aqueous [La(H$_3$SiO$_4$)(H$_2$O)$_7$]²⁺ ion, square antiprismatic, singlet, ligand bound by 1 O, protonated at O ×3; ligand, in any protonation state: silicate by B3LYP-D4/C-PCM with no outer waters -> distance between lanthanum and the coordinating oxygen of the ligand 2.398 Å, shortest La–O(water) distance 2.637 Å, greatest lanthanum–oxygen bond length to an aqua ligand 2.686 Å